At the rSCAN level, Sn3Pb3P8 (P-6) (at 1 GPa) shows an electronic DOS in a window of about ±0.4 eV centered on the Fermi energy of 0.478 states/eV per atom.
According to r²SCAN, TaRuN2 (P-6, no. 174) has an electronic DOS in a window of about ±0.4 eV centered on the Fermi energy of 0.637 states/eV per atom.
At the PBE+D3(BJ) level, Ta2NbMoSe8 (Imm2, no. 44) (biaxially strained by +2.4% in the (010) plane) (remark: doubtful) shows an electronic DOS in a window of about ±0.4 eV centered on the Fermi energy of 0.586 states/eV per atom.
At the GGA-PBEsol level, spinel LiV2O4 ((001) in-plane biaxial strain of +1.5%, no out-of-plane cell relaxation) shows an electronic DOS in a window of about ±0.4 eV centered on the Fermi energy of 0.663 states/eV per atom, a spin polarization near the Fermi level of 74.70 %, a max. atomic spin moment m_s of 1.042 μ_B, a strain energy of 4.006 meV per atom and a ⟨σ_∥⟩ (tension positive) of 4.257 GPa.
At the MS2 level, PtNiGe (Pm, no. 6) shows an electronic DOS in a window of about ±0.4 eV centered on the Fermi energy of 0.280 states/eV per atom.
According to DFT-LDA, Mn2CoNi (Pmmm) (+2% biaxial strain in the (001) plane, other dimensions held) has an electronic DOS in a window of about ±0.4 eV centered on the Fermi energy of 1.366 states/eV per atom and a max. atomic spin moment m_s of 2.151 μ_B.
According to WC, Nb2CN (P-3m1, no. 164) (P-3m1-type order, 8% pairs of dissimilar atoms) has an electronic DOS in a window of about ±0.4 eV centered on the Fermi energy of 0.391 states/eV per atom.
At the r²SCAN+D3(BJ) level, Cu2AsCl (P-6m2, no. 187) shows an electronic DOS in a window of about ±0.4 eV centered on the Fermi energy of 0.268 states/eV per atom.
According to SCAN, VTi3Si8 (Pmm2) (on the lattice of HfTi3Si8) has an electronic DOS in a window of about ±0.4 eV centered on the Fermi energy of 0.362 states/eV per atom.
According to GGA-PBEsol, PbSi5C3Ge3 (P3m1) has an electronic DOS in a window of about ±0.4 eV centered on the Fermi energy of 0.140 states/eV per atom.
According to GGA-PBEsol, WCr2B3 (Amm2, no. 38) (biaxially strained by -2% in the (001) plane) has an electronic DOS in a window of about ±0.4 eV centered on the Fermi energy of 0.594 states/eV per atom, a strain energy of 14.73 meV per atom and a ⟨σ_∥⟩ (tension positive) of -13.39 GPa.
According to GGA-PBE, Co6TiSiGe5 (P6mm, no. 183) (-0.75% [0001] uniaxial strain) has an electronic DOS in a window of about ±0.4 eV centered on the Fermi energy of 0.717 states/eV per atom, a spin polarization near the Fermi level of -0.78 % and a max. atomic spin moment m_s of 0.124 μ_B.
At the r²SCAN level, wolframite-type FeWO4 (+2% [001] uniaxial strain) (remark: doubtful) shows an electronic DOS in a window of about ±0.4 eV centered on the Fermi energy of 0.422 states/eV per atom and a spin polarization near the Fermi level of -99.26 %.
At the GGA-PBE level, HfTi4Nb2N7 (R3m, no. 160) (in the HfTi4V2N7 lattice) shows an electronic DOS in a window of about ±0.4 eV centered on the Fermi energy of 0.378 states/eV per atom.
At the GGA-PBE level, WMoN2 (P3m1) (P3m1 order with 12% unlike pairs) shows an electronic DOS in a window of about ±0.4 eV centered on the Fermi energy of 0.366 states/eV per atom.
According to PBE+D3(BJ), ordered NbS1.25Se0.75 (P3m1, no. 156) (biaxially strained by +1% in the (0001) plane) (remark: doubtful) has an electronic DOS in a window of about ±0.4 eV centered on the Fermi energy of 0.700 states/eV per atom.
According to GGA-PBEsol, Fe8Co7Ni (P4/mmm, no. 123) (P = 9 GPa) (remark: doubtful) has an electronic DOS in a window of about ±0.4 eV centered on the Fermi energy of 1.321 states/eV per atom, a spin polarization near the Fermi level of -37.08 % and a max. atomic spin moment m_s of 2.757 μ_B.
According to GGA-PBEsol, FePtPdNi (Pmm2) has an electronic DOS in a window of about ±0.4 eV centered on the Fermi energy of 0.991 states/eV per atom, a spin polarization near the Fermi level of -52.28 % and a max. atomic spin moment m_s of 3.158 μ_B.
According to r²SCAN+D3(BJ), ordered TaW0.5Mo0.5S4 (Cm, no. 8) has an electronic DOS in a window of about ±0.4 eV centered on the Fermi energy of 0.370 states/eV per atom.
At the revPBE level, SrHf2W2S6 (P4/mmm, no. 123) shows an electronic DOS in a window of about ±0.4 eV centered on the Fermi energy of 0.289 states/eV per atom.
According to r²SCAN+D3(BJ)-ATM, delta3-MoN (-2% [0001] uniaxial strain) (remark: doubtful: the average over energy may be far from the value at the Fermi level itself, and can even change the other way) has an electronic DOS in a window of about ±0.4 eV centered on the Fermi energy of 0.351 states/eV per atom.
According to DFT-LDA, MnVNP (Cc, no. 9) ((001) in-plane biaxial strain of +1.6%, no out-of-plane cell relaxation) (remark: doubtful: the average over energy may be far from the value at the Fermi level itself, and can even change the other way) has an electronic DOS in a window of about ±0.4 eV centered on the Fermi energy of 0.795 states/eV per atom.
At the GGA-PBEsol level, SbGaAs2 (Cm, no. 8) shows an electronic DOS in a window of about ±0.4 eV centered on the Fermi energy of 0.282 states/eV per atom.
At the GGA-PBEsol level, ordered W0.25Mo0.75N (P-6m2, no. 187) shows an electronic DOS in a window of about ±0.4 eV centered on the Fermi energy of 0.526 states/eV per atom and a relative energy vs. Fmm2 ordering of 0.563 meV per atom.